Li3GaSiO5 [Pna2_1, no. 33] by r2SCAN (remark: signs depend on the cell's orientation) → electronic contribution to the Pockels coefficient r33 0.30 pm/V, electronic contribution to the Pockels coefficient r42 -0.08 pm/V, electronic contribution to the Pockels coefficient r23 -0.08 pm/V, electronic contribution to the Pockels coefficient r51 0.07 pm/V, electronic contribution to the Pockels coefficient r13 0.08 pm/V
ZrAuGa [P-6m2] by PBEsol with spin–orbit coupling → resistivity at 300 K with current parallel to a 44 uOhm cm, resistivity parallel to c at 300 K 77 uOhm cm
Zn3TeS2 [Cc, no. 9] by r2SCAN → elastic stiffness C44 28.1 GPa, elastic stiffness C55 27.2 GPa, elastic stiffness C66 35.8 GPa, elastic stiffness C15 11.3 GPa, elastic stiffness C25 -11.2 GPa, elastic stiffness C35 -0.5 GPa
CrOF3 [P4_1, no. 76] by r2SCAN+U (remark: without LO-TO splitting) → highest-frequency Γ mode without LO–TO splitting 1088 cm-1
BaGa2O4 [P6_322, no. 182], electrons in the conduction band by HSE06 with spin–orbit coupling → 600 K Seebeck coefficient when doped to 1e+18 carriers per cubic centimeter -461 μV/K, 600 K Seebeck coefficient when doped to 1e+19 carriers per cubic centimeter -267 μV/K, 600 K Seebeck coefficient when doped to 1e+20 carriers per cubic centimeter -101 μV/K
TlScSe2 [R-3m, no. 166], electrons in the conduction band by r2SCAN with spin–orbit coupling (remark: The undoped crystal's own electrons and holes change the coefficient by 10 μV/K or more up to 10¹⁸ per cm³ at 600 K and up to 10¹⁹ at 900 K, and the second set's often at heavier doping and lower temperature too. Those values, of which some even have their sign reversed, hang on the gap, and on giving electrons and holes the same relaxation time. r2SCAN usually makes a gap too narrow. HSE06 gives these bands a gap of 0.88 eV) → (PF/τ)_max (300 K) 24 ×10¹⁰ W/(m K² s), (PF/τ)_max (600 K) 57 ×10¹⁰ W/(m K² s), (PF/τ)_max (900 K) 85 ×10¹⁰ W/(m K² s)
La2Rh3Si5 [Ibam, no. 72] by r2SCAN → maximum phonon energy 46 meV
InSbS [C2/m, no. 12], at 300 K by r2SCAN+rVV10 → a-axis lattice thermal conductivity of a single 100 nm grain 1.1 W/mK, b-axis κ_ph within one 100 nm crystallite 6.2 W/mK, intragrain lattice thermal conductivity along c for a grain size of 100 nm 1.7 W/mK